Calculated properties

RPBE run on SrAg₂Si₂ in I4/mmm, no. 139 (remark: not checked against measurements) finished: electron-phonon coupling strength λ = 0.266, electron–phonon transport coupling parameter λtr for current along a = 0.275, transport electron-phonon coupling constant λtr along c = 0.253, logarithmically averaged phonon energy ħω_log = 17.3 meV